First-principles data

With HSE03, we obtain for the (100) surface of LiFeCl4 [I-4] (11.1 Å film) an ionisation energy of 8.86 eV.
Calculations on a nanosheet of Sn$_2$ZrSSe$_5$ [Cm, No. 8] (2-layer) with LDA (remark: doubtful) yield an ionisation energy of 6.08 eV.
With PBEsol, we obtain for the (010) facet of BTO (BaTiO$_3$) [C2/c, No. 15] (t$_{film}$ = 10.8 Å) an ionisation energy of 5.62 eV.
Calculations on the (100) facet of MgBaS$_2$ [Pmmn, No. 59] (t$_{film}$ = 12.5 Å) with WC yield an ionisation energy of 4.76 eV.
Calculations on the (010) facet of GaIn$_4$P$_4$As [Imm2, No. 44] (t$_{film}$ = 8.2 Å) with TASK yield an ionisation energy of 5.34 eV.
With N12-SX, we obtain for the (010) facet of HgCd$_2$SeTe$_2$ [Cm, No. 8] (t$_{film}$ = 6.8 Å) an ionisation energy of 5.49 eV.
With HSE06+D3(BJ), we obtain for a nanosheet of Nb$_3$TeI$_7$ [P3m1, No. 156] (1L) (remark: doubtful) an ionisation energy of 5.22 eV.
Calculations on the (100) surface of BeCd3S4 [I-42m] (5.6 Å film) with r2SCAN yield an ionisation energy of 5.97 eV.
With HSEsol+SOC, we obtain for the (11-20) surface of RbMgIrCl6 [P312] (9.4 Å film) an ionisation energy of 7.02 eV.
Calculations on the (100) facet of PtTl$_2$Cl$_5$Br [I4mm, No. 107] (t$_{film}$ = 13.8 Å) with HISS yield an ionisation energy of 8.16 eV.
Calculations on a nanosheet of CaPS$_3$ [R$\bar{3}$, No. 148] (2-layer) with rVV10 yield an ionisation energy of 6.91 eV.
Calculations on the (11-20) surface of ZnGeN2 [R3m] (8.0 Å film) with PBEsol yield an ionisation energy of 5.52 eV.
With HSE06, we obtain for the (100) surface of Rb2NiBr5 [I4mm] (18.6 Å film) an ionisation energy of 6.98 eV.
Calculations on the (100) facet of AlIn$_2$AsSb$_2$ [I$\bar{4}$m2, No. 119] (t$_{film}$ = 4.4 Å) with r2SCAN yield an ionisation energy of 5.09 eV.
With PBEsol, we obtain for the (010) facet of Al$_2$Ga$_3$P$_4$Sb [Imm2, No. 44] (t$_{film}$ = 7.9 Å) an ionisation energy of 4.74 eV.
With PBEsol, we obtain for the (100) facet of Zn$_2$Hg$_2$CdTe$_5$ [C2, No. 5] (t$_{film}$ = 20.0 Å) an ionisation energy of 5.33 eV.
When TiO2 (anatase, I41/amd) is measured, the ionisation energy is 7.3 eV (valence band maximum relative to vacuum). With HSE06, we obtain for the (010) facet of brookite titania (t$_{film}$ = 4.6 Å) an ionisation energy of 9.25 eV.
Calculations on a nanosheet of sodium zirconium chloride (Na$_2$ZrCl$_6$) [R$\bar{3}$, No. 148] (2-layer) with HSEsol yield an ionisation energy of 9.07 eV.
Calculations on the (11$\bar{2}$0) facet of SrBaNCl [R3m, No. 160] (t$_{film}$ = 3.9 Å) with r2SCAN yield an ionisation energy of 2.48 eV.
With r2SCAN, we obtain for the (11$\bar{2}$0) facet of Ga$_4$HgP$_4$Se [R3m, No. 160] (t$_{film}$ = 5.8 Å) an ionisation energy of 5.73 eV.
With r2SCAN, we obtain for the (001) facet of silver(I) nitrate (AgNO$_3$) [P2$_1$2$_1$2, No. 18] (t$_{film}$ = 15.3 Å) an ionisation energy of 6.69 eV.
With HSE06, we obtain for Fe replacing Ga (next to 1 In, 1 S and 2 Se) in a sheet of Ga$_3$InSe$_3$S (1 out of 12) an ionisation energy of 6.39 eV.
Calculations on the (100) surface of RbTl2F7 [Cmmm] (3.4 Å film) with PBEsol yield an ionisation energy of 8.71 eV.
Calculations on the (11-20) surface of SnGe3Se3Te [R3m] (6.1 Å film) with HSE06 yield an ionisation energy of 5.18 eV.